According to r2SCAN meta-GGA, a Ga atom (bonded to 4 O; 3.03 Å from the defect) at an O vacancy holding two H (charge +2; as one H on metal and a hydroxyl; the missing O was bonded to 1 In and 2 Ga; nearest metals Ga at 1.8 Å, Ga at 1.9 Å, In at 2.3 Å, Ga at 3.1 Å and Ga at 3.3 Å) in a-In-Ga-O (cation ratio In:Ga = 1:5) (remark: such values missed their lab check; a learned potential made the glass; the sign means little, as η is near 1) has a C_Q(⁷¹Ga) of -18.3 MHz and a η (EFG) of 0.95.

At the r2SCAN with semicore states level, a Ga atom (bonded to 4 O at 1.85 to 1.87 Å) in amorphous Ga<sub>2</sub>O<sub>3</sub> (quenched structure 8, no defects) (remark: such values missed their lab check; a learned potential made the glass) shows a C_Q(⁷¹Ga) of 13.8 MHz.

According to LAK on r2SCAN geometries, a Ga atom (neighbours O at 1.80, 1.82, 1.90 and 1.99 Å; nearest metal Ga at 2.97 Å; 2.1 Å from the defect) at an O vacancy (charge +2; the missing O was bonded to 1 In and 2 Ga; nearest metals Ga at 2.1 Å, Ga at 2.2 Å, In at 2.9 Å, In at 3.3 Å and Ga at 3.4 Å) in a-In-Ga-O (cation ratio In:Ga = 1:2) (remark: such values missed their lab check; a learned potential made the glass; the sign means little, as η is near 1) has a C_Q(⁷¹Ga) of -29.3 MHz and a η (EFG) of 0.90.

At the r2SCAN meta-GGA level, a Ga atom (bonded to 4 O; 3.45 Å from the defect) at an O vacancy holding one H (charge -1; as H on metal; the missing O was bonded to 1 In, 1 Ga and 2 Zn; nearest metals Zn at 1.9 Å, Zn at 2.0 Å, Ga at 2.2 Å, In at 2.2 Å and Ga at 3.4 Å) in amorphous 1:4:1 indium-gallium-zinc oxide (remark: such values missed their lab check; a learned potential made the glass; metals trap two of the electrons, and in HSE06 such forms are almost never as stable as charge +1; includes a lasting rearrangement of the glass) shows a C_Q(⁷¹Ga) of 16.4 MHz and a η (EFG) of 0.71.

According to r2SCAN meta-GGA, a Ga atom (bonded to 4 O; 2.59 Å from the defect) at an O vacancy (charge 0; the missing O was bonded to 3 Ga; nearest metals Ga at 1.4 Å, Ga at 1.6 Å, Ga at 2.6 Å, Ga at 3.3 Å and Ga at 3.3 Å) in a-Ga-Zn-O (cation ratio Ga:Zn = 5:1) (remark: such values missed their lab check; a learned potential made the glass; includes a lasting rearrangement of the glass) has a C_Q(⁷¹Ga) of 19.9 MHz and a η (EFG) of 0.49.

According to r2SCAN with semicore states, a Ga atom (bonded to 5 O at 1.84 to 2.15 Å) in amorphous 2:3:1 indium-gallium-zinc oxide (quenched structure 5, no defects) (remark: such values missed their lab check; a learned potential made the glass) has a C_Q(⁷¹Ga) of -23.9 MHz.

According to HSE06 on r2SCAN geometries, a Ga atom (bonded to 5 O; 3.84 Å from the defect) at interstitial H (charge -1; as H on metal; nearest metals Ga at 1.6 Å, Zn at 2.1 Å, Ga at 2.3 Å, Ga at 2.9 Å and Ga at 3.1 Å) in a-Ga-Zn-O (cation ratio Ga:Zn = 2:1) (remark: such values missed their lab check; a learned potential made the glass; usually not the lowest form at this charge; includes a lasting rearrangement of the glass; the sign means little, as η is near 1) has a C_Q(⁷¹Ga) of 19.9 MHz.

According to r2SCAN with semicore states, a Ga atom (bonded to 4 O at 1.81 to 1.87 Å) in a-Ga-Zn-O (cation ratio Ga:Zn = 1:1) (quenched structure 4, no defects) (remark: such values missed their lab check; a learned potential made the glass) has a C_Q(⁷¹Ga) of 7.5 MHz.